HSE06 gives a substitutional boron impurity at the hafnium site (BHf) in monoclinic hafnium dioxide (space group P2$_1$/c, No. 14) (charge +1, spin 1, about C1 symmetry, nucleus: B with 3 O at 1.36 to 1.40 Å and 1 Hf at 2.55 Å, part of the defect, 3.08 Å from the atom with the most spin) (remark: a lower, rearranged state exists; in a test radical the isotropic part was over 25% off the all-electron value) an A(¹¹B) principal value (smallest in magnitude) of -0.13 MHz, an intermediate-magnitude principal value of the ¹¹B hyperfine tensor of 0.43 MHz, a largest-magnitude principal value of the ¹¹B hyperfine tensor of -0.83 MHz and a core polarisation term of the ¹¹B isotropic HFCC of 0.06 MHz.
HSE06 predicts that interstitial B in BN (space group F-43m) (charge 0, spin 1/2, about C2v symmetry, nucleus: B with 3 N at 1.54 to 1.57 Å and 1 B at 1.55 Å, 2.33 Å from the atom with the most spin, mean of 2 alike) (remark: in a test radical the isotropic part was over 25% off the all-electron value) has an A(¹¹B) principal value (smallest in magnitude) of 78.6 MHz, an intermediate-magnitude principal value of the ¹¹B hyperfine tensor of 79.3 MHz, a largest-magnitude principal value of the ¹¹B hyperfine tensor of 127 MHz and a core polarisation term of the ¹¹B isotropic HFCC of -18.2 MHz.
HSE06 gives B on Si's site next to interstitial H in beta-Si3N4 (space group P63/m) (charge -1, spin 1/2, about C1 symmetry, nucleus: B with 4 N at 1.60 to 1.62 Å, part of the defect, 2.94 Å from the atom with the most spin) (remark: this charge is never the stable one; in a test radical the isotropic part was over 25% off the all-electron value) an A(¹¹B) principal value (smallest in magnitude) of -0.68 MHz, an intermediate-magnitude principal value of the ¹¹B hyperfine tensor of -1.16 MHz, a largest-magnitude principal value of the ¹¹B hyperfine tensor of 1.67 MHz and a core polarisation term of the ¹¹B isotropic HFCC of 0.07 MHz.
HSE06 gives a boron–chromium defect pair (B$_{\mathrm{Si}}$–Cr$_{\mathrm{i}}$) in diamond cubic elemental silicon (charge +1, spin 2, about Cs symmetry, nucleus: B with 4 Si at 2.09 to 2.19 Å and 1 Cr at 2.23 Å, part of the defect, 2.23 Å from the atom with the most spin) (remark: in a test radical the isotropic part was over 25% off the all-electron value) an A(¹¹B) principal value (smallest in magnitude) of -6.83 MHz, an intermediate-magnitude principal value of the ¹¹B hyperfine tensor of -9.30 MHz, a largest-magnitude principal value of the ¹¹B hyperfine tensor of -12.6 MHz and a core polarisation term of the ¹¹B isotropic HFCC of 0.54 MHz.
HSE06 gives B on Ga's site in wurtzite GaN (space group P63mc) (charge +1, spin 1/2, about C3v symmetry, nucleus: B with 3 N at 1.53 Å, part of the defect, 2.75 Å from the atom with the most spin) (remark: in a test radical the isotropic part was over 25% off the all-electron value) an A(¹¹B) principal value (smallest in magnitude) of -0.97 MHz, an intermediate-magnitude principal value of the ¹¹B hyperfine tensor of -0.97 MHz, a largest-magnitude principal value of the ¹¹B hyperfine tensor of 1.04 MHz and a core polarisation term of the ¹¹B isotropic HFCC of 0.92 MHz.
HSE06 predicts that a boron–fluorine defect pair (BSi–FO) in quartz (silicon dioxide) (space group P3$_2$21, No. 154) (charge -1, spin 1/2, about C1 symmetry, nucleus: B with 3 O at 1.43 to 1.44 Å and 1 F at 1.48 Å, part of the defect, 3.45 Å from the atom with the most spin) (remark: this charge is never the stable one; in a test radical the isotropic part was over 25% off the all-electron value) has an A(¹¹B) principal value (smallest in magnitude) of 3.17 MHz, an intermediate-magnitude principal value of the ¹¹B hyperfine tensor of 3.67 MHz, a largest-magnitude principal value of the ¹¹B hyperfine tensor of 7.86 MHz and a core polarisation term of the ¹¹B isotropic HFCC of -0.68 MHz.
HSE06 gives B on C's site next to a vacancy of C in C (space group Fd-3m) (charge 0, spin 1/2, about Cs symmetry, nucleus: B with 3 C at 1.55 Å, part of the defect, 2.69 Å from the atom with the most spin) (remark: may be spin-contaminated; in a test radical the isotropic part was over 25% off the all-electron value) an A(¹¹B) principal value (smallest in magnitude) of -2.44 MHz, an intermediate-magnitude principal value of the ¹¹B hyperfine tensor of -3.59 MHz, a largest-magnitude principal value of the ¹¹B hyperfine tensor of -5.38 MHz and a core polarisation term of the ¹¹B isotropic HFCC of 1.40 MHz.
HSE06 gives a substitutional boron impurity at the silicon site (BSi) in 4H-carborundum (4H polytype, charge 0, spin 1/2, on the hexagonal site of Si, about Cs symmetry, nucleus: B with 3 C at 1.65 to 1.66 Å, part of the defect, 2.41 Å from the atom with the most spin) (remark: in a test radical the isotropic part was over 25% off the all-electron value) an A(¹¹B) principal value (smallest in magnitude) of 1.01 MHz, an intermediate-magnitude principal value of the ¹¹B hyperfine tensor of -5.16 MHz, a largest-magnitude principal value of the ¹¹B hyperfine tensor of -5.29 MHz and a core polarisation term of the ¹¹B isotropic HFCC of -0.30 MHz.